Simulation summary

rhombohedral Ba₂ZrPoO₆ (R3̄); r²SCAN; net moment 0.00 μB per atom
hexagonal La₂In₂Te (P6₃/mmc); r2SCAN+rVV10; net moment 0.00 μB per atom